First-principles data

Within GGA-PBEsol, a tin-on-arsenic substitution (next to 2 Bi and 4 Sb) in BiSbAs2 (Pm) (substitution level 1/16) is found to have an average DOS within approximately ±0.4 eV of the Fermi level of 0.221 states/eV per atom.
A nickel-on-palladium substitution in Ca5Pd2Ge (Fmmm) (substitution level 1/8) was studied in HSEsol, where its average DOS within approximately ±0.4 eV of the Fermi level equals 0.434 states/eV per atom.
Hf2VC3 (I4/mmm) was studied in GGA-PBEsol, where its average DOS within approximately ±0.4 eV of the Fermi level equals 0.402 states/eV per atom.
Within HSE, an aluminum-on-cadmium substitution in Pt5CdP (P4/mmm) (substitution level 1/4) is found to have an average DOS within approximately ±0.4 eV of the Fermi level of 0.260 states/eV per atom.
Au3Zn13 (Amm2) was studied in r²SCAN, where its average DOS within approximately ±0.4 eV of the Fermi level equals 0.293 states/eV per atom.
Within rVV10, ordered Hf2.5Zr0.5C2N (P3m1) is found to have an average DOS within approximately ±0.4 eV of the Fermi level of 0.176 states/eV per atom.
Ba5Sr2Ca5 (C2/m) was studied in GGA-PBEsol, where its average DOS within approximately ±0.4 eV of the Fermi level equals 1.401 states/eV per atom.
Within HISS, a neutral zinc vacancy in Zr2AuZn (I4/mmm) (32-atom supercell) is found to have an average DOS within approximately ±0.4 eV of the Fermi level of 0.770 states/eV per atom.
Within DFT-LDA, a nitrogen-on-oxygen substitution in Sc3ZnO (P6_3/m) (substitution level 1/6) is found to have an average DOS within approximately ±0.4 eV of the Fermi level of 0.844 states/eV per atom.
Ni substituting for Si in SrRhCoSi2 (I-4m2) (1 in 10) was studied in r²SCAN, where its average DOS within approximately ±0.4 eV of the Fermi level equals 0.490 states/eV per atom.
Ta4Nb3 (C2/m) was studied in TASK, where its average DOS within approximately ±0.4 eV of the Fermi level equals 1.234 states/eV per atom.
A vanadium-on-scandium substitution (14-fold site) in Sc4O (C2/c) (substitution level 1/24) was studied in r²SCAN, where its average DOS within approximately ±0.4 eV of the Fermi level equals 0.815 states/eV per atom, its spin polarization near the Fermi level equals -4.08 %, its total magnetic moment per cell equals 0.115 Bohr magnetons and its largest atomic spin magnetic moment equals 1.930 Bohr magnetons.
Within GGA-PBEsol, Sc5SiSe2S2 (C2/m) is found to have an average DOS within approximately ±0.4 eV of the Fermi level of 0.433 states/eV per atom, a modulus of rigidity (Hill average) of 56.68 GPa, a VRH Young's modulus of 141.6 GPa, a largest normal-mode wavenumber at the simulation cell's Brillouin-zone center of 377.1 1/cm, a formation energy referenced to the I4/m phases of Sc5SiSe4 and Sc5SiS4 of 9.181 meV/atom and a Poisson's ratio (Hill) of 0.249.
Within optB88-vdW, Ba4PdAu (C2/c) is found to have an average DOS within approximately ±0.4 eV of the Fermi level of 0.687 states/eV per atom.
Zr5TiTa2N2 (I4/mmm) was studied in GGA-PBEsol, where its average DOS within approximately ±0.4 eV of the Fermi level equals 0.730 states/eV per atom, its modulus of rigidity (Hill average) equals 88.13 GPa, its VRH Young's modulus equals 225.4 GPa, its largest normal-mode wavenumber at the simulation cell's Brillouin-zone center equals 594.8 1/cm, its Poisson's ratio (Hill) equals 0.279 and its vL (polycrystal) equals 5.741 km/s.
Within mBEEF, a neutral barium vacancy in BaAgO2 (P4/mmm) (32-atom supercell) is found to have an average DOS within approximately ±0.4 eV of the Fermi level of 0.335 states/eV per atom.